{"formula": "amorphous HfO2 with 6.7 OH per nm²", "case": "reaction Hacac → acac* + H* (by O-H scission; Hacac = acetylacetone (enol)), 1.19 nm² cell, gas at 10 Pa", "xc": "transition-state theory on r²SCAN+rVV10", "remark": "this method missed its lab check on sticking probabilities; one patch of a glass that a learned potential made; the product can fall back, so it assumes a further step that takes 1 s; with estimated vibrations", "log10 of the net turnover frequency in s⁻¹ at 150 °C, neglecting competing reactions": -0.9, "log10 of the net turnover frequency in s⁻¹ at 250 °C, neglecting competing reactions": -2.1, "log10 of the net turnover frequency in s⁻¹ at 350 °C, neglecting competing reactions": -4.0, "log10 of the net turnover frequency in s⁻¹ at 450 °C, neglecting competing reactions": -5.4}
{"formula": "the reaction Ru(chd)* → Ru(cyclo[CH2CHCHCHCHCH])* + H* on Ru(10-15)", "case": "chd: 1,3-cyclohexadiene", "xc": "harmonic transition-state theory on optB88-vdW//rev-vdW-DF2", "remark": "the same calculation in rev-vdW-DF2 missed its lab check on barriers", "decadic logarithm of the forward rate coefficient in s⁻¹ at 200 °C": 10.3, "decadic logarithm of the forward rate coefficient in s⁻¹ at 300 °C": 10.8, "decadic logarithm of the forward rate coefficient in s⁻¹ at 400 °C": 11.1, "log₁₀(k_−1/s⁻¹), reverse step, per site with θ = 1 for each reacting adsorbate, T = 300 °C": 6.1}